Computed values

Si2Cl6* dissociation to SiCl2SiCl3* + Cl* on the (10-12) face of Si-terminated TaSi2 carrying 6.5 CH3 per nm², lateral cell area: 1.53 nm²
functional: harmonic transition-state theory on RPBE//rev-vdW-DF2
remark: the surface itself rearranges; the barrier may be too low, as DFT didn't follow the whole path; may be too fast, as any rise to the separated fragments isn't counted; the reactant is unbound in this method, so this means little
decadic logarithm of the forward rate coefficient in s⁻¹ at 200 °C: 2.3
decadic logarithm of the forward rate coefficient in s⁻¹ at 300 °C: 4.2
decadic logarithm of the forward rate coefficient in s⁻¹ at 400 °C: 5.6

otherwise H-covered Si(001)-2×1 with rebonded SB steps, reaction Br* + H* → HBr(g) (recombinative desorption) at the two atoms of the upper terrace's last dimer (Si-Br and Si-H), 4.73 nm² cell
functional: rev-vdW-DF2//r²SCAN+rVV10
remark: not checked against measurements; a structure isn't fully relaxed
reaction energy including product desorption: 2.79 eV

ZrO2 in the amorphous state, one triplet O2 molecule, TS geometry at one supercell's bottleneck, centred 1.53 Å from the nearest atom of the empty host, with a closest O–Zr contact of 2.12 Å
functional: r²SCAN+rVV10
remark: a learned potential made the glass; bonds of the glass change; the search can miss sites where the gas takes an electron or reacts; for the intact gas, which may also react with the glass; the gas reacts beyond the saddle; a lower path may be missing
sum of the net Bader charges of the molecule's atoms: -0.23 e
ratio of the molecule's spin magnetic moment to its gas-phase value: 0.85
bond length of the molecule: 1.252 Å
greatest distance moved by any atom of the glass: 0.84 Å
glass-network distortion energy ΔE_dist: 2.04 eV
ΔE_strain remaining in the host after gas removal: 0.16 eV

a-InGaZnO4 (6.9 OH/nm²), band of the Ga-O stretch of OH bonded to Ga (one mode per cell) at the reacting site before the step O-SnMe3* + H2O → O-SnMe2(OH)* + CH4 (earlier: SnMe4 binds at O-H and loses Me as CH4), A_cell = 1.2 nm²
functional: PBEsol
remark: such values missed their lab check in r2SCAN+rVV10; one small patch, and a learned potential made the glass
harm. freq.: 591 1/cm

amorphous mixed oxide of indium, gallium and zinc in the atomic proportions 3:2:1, O atom (bonded to 3 In and 1 Ga; 3.60 Å from the defect) at interstitial H (charge -1; as H on metal; nearest metals Ga at 1.6 Å, Ga at 2.9 Å, In at 3.0 Å, Zn at 3.5 Å and Ga at 3.5 Å)
functional: r2SCAN
remark: not checked against measurements; a learned potential made the glass; usually not the lowest form at this charge; without the cell's charged background, about 0.2 eV higher per unit of positive charge; with the core hole its sign may differ
O 1s BE shift (initial state only) vs. mean O BE of the defect-free film: -0.26 eV
initial-state ΔBE(O 1s) vs. the same atom without the defect: -0.32 eV

Al2Lu (space group Fd-3m), V_Al-N_i complex
functional: r2SCAN
defect relaxation volume (192-site supercell): 5.7 Å³
separation between the defect atom and its nearest Al neighbour: 1.86 Å
distance from the N defect atom to the center of the vacant site: 2.96 Å

a-InGaO (In:Ga = 1:1), O atom (neighbours In at 2.06 Å (which has 5 O), In at 2.06 Å (5 O), In at 2.11 Å (6 O); 2.77 Å from the defect) at an O vacancy (charge 0; the missing O was bonded to 3 In and 1 Ga; nearest metals Ga at 1.5 Å, In at 2.0 Å, In at 2.4 Å, In at 2.5 Å and Ga at 3.5 Å), 1 eV broadening applied, energy calibrant: measured ZnO peak
functional: r²SCAN with a full core hole
remark: not checked against measurements; a learned potential made the glass
cross section at the 1st of 3 maxima in the O K-edge NEXAFS spectrum: 1.15 Mb
O K-edge XAS peak cross-section (peak 2 of 3): 0.61 Mb
O K-edge XANES intensity at the top of peak 3 of 3 (as a cross section): 0.57 Mb

loss of one H atom from adsorbed IrH(PF3)4 to the Ir(111) surface, leaving Ir(PF3)4* and H*, at an oxygen precoverage of 5.0 atoms per nm², lateral cell area: 1.61 nm²
functional: harmonic transition-state theory on rev-vdW-DF2
remark: this method missed its lab check on clean surfaces' barriers; the saddle is mainly another motion than the bond's breaking
decadic logarithm of the forward rate coefficient in s⁻¹ at 200 °C: 6.6
decadic logarithm of the forward rate coefficient in s⁻¹ at 300 °C: 7.5
decadic logarithm of the forward rate coefficient in s⁻¹ at 400 °C: 8.1

a-InZnO (In:Zn = 1:5), O atom (bonded to 4 Zn; 3.59 Å from the defect) at an O vacancy holding one H (charge +1; as H on metal; the missing O was bonded to 1 In and 3 Zn; nearest metals Zn at 2.0 Å, Zn at 2.2 Å, In at 2.6 Å, Zn at 2.7 Å and Zn at 3.2 Å)
functional: LAK on r²SCAN geometries
remark: such values missed their lab check; a learned potential made the glass; the sign means little, as η is near 1
¹⁷O quadrupolar coupling constant C_Q: -1.40 MHz

nickel monoaluminide (NiAl) (space group Pm-3m), V impurity, rich limits from the elemental reference phases or the onset of spontaneous vacancy formation, neglecting secondary compound phases
functional: optB86b-vdW on r²SCAN geometries
remark: the same calculation in r2SCAN missed its lab check; this route is in doubt
equilibrium activation energy Q for diffusion via Ni vacancies in the Ni-rich limit, measured from its lowest-energy site: 5.36 eV
activation energy for Ni-vacancy-mediated diffusion at equilibrium under Al-rich conditions, referenced to the most stable site: 2.46 eV

atomic I adsorbed on Si-terminated CoSi2(111) precovered with 1.3 iPr-amd per nm², 1.49 nm² cell, iPr-amd: N,N'-diisopropylacetamidinate
functional: optB88-vdW//rev-vdW-DF2
remark: the same calculation in rev-vdW-DF2 missed its lab check on clean surfaces
Ead (negative = bound): -2.55 eV

clean Cu(111), Co atom (in C6H5CoO; bonded to 6 C, and to 3 Cu of the surface) of the adsorbed product of the step CoCp(CO)2 → Co(C5H5)(CO)* + CO*, coverage 1.14 × 10¹⁴ cm⁻²
functional: PBEsol ΔSCF on r²SCAN+rVV10 geometries
remark: not checked against measurements; not fully relaxed in its magnetic state; the product may have lower forms; less sure for a transition metal in a compound
core-level Co 2p3/2 binding-energy shift (relative to Co bonded to 7 C in gaseous CoCp(CO)2, after adding the adsorbate-free surface's work function): -2.91 eV

alpha-quartz SiO2 (space group P3221), As on Si's site next to Zr on Si's site, charge 0, spin 1/2, about C1 symmetry, nucleus: O with 1 Si at 1.63 Å and 1 As at 1.79 Å, 1.79 Å from the atom with the most spin
functional: HSE06
remark: this charge is never the stable one
¹⁷O isotropic hyperfine coupling constant: -134 MHz
¹⁷O anisotropic HFCC A_aniso (A∥ = A_iso + 2A_aniso): -31.4 MHz
¹⁷O CQ: -6.52 MHz
ηQ: 0.45
integrated spin magnetization in the atom's Voronoi volume: 0.184 electrons
site-projected net spin of s character (PAW sphere): 0.016 electrons

gas-phase ligand exchange between TaHCl4 and SiH4 to form TaH2Cl3 and SiH3Cl
functional: r²SCAN-D4//ωB97X-D3(BJ)
remark: not checked against measurements
activation enthalpy ΔH‡ at 298 K for the singlet pathway from isolated reactants: 87.7 kJ mol⁻¹

CHCHCHCHCH* → CHCHCCHCH* + H* on Rh(100)
functional: harmonic transition-state theory on rev-vdW-DF2
remark: this method missed its lab check on barriers
decadic logarithm of the forward rate coefficient in s⁻¹ at 200 °C: 12.4
decadic logarithm of the forward rate coefficient in s⁻¹ at 300 °C: 12.6
decadic logarithm of the forward rate coefficient in s⁻¹ at 400 °C: 12.7
lg(k_rev/s⁻¹) at 300 °C, site-normalised, unit coverages: 7.8

corundum (aluminium oxide), V_O-Ga_Al complex, M_tot = 0 μ_B at q = +2, M_tot = 1 μ_B at q = +1, metastable state at q = +1
functional: HSE06
remark: one charge is never the lowest (negative U); such barriers missed their lab check, and real ones can be far lower
classical thermal barrier for electron capture from the 1D configuration-coordinate model, starting charge state +2: 1.84 eV
nonradiative electron capture barrier in the Marcus approximation, charge state +2 before capture: 1.61 eV
classical barrier to hole trapping by the defect in charge state +1, from configuration-coordinate curves: 0.72 eV
non-radiative hole-capture barrier by Marcus theory, starting from charge state +1: 0.63 eV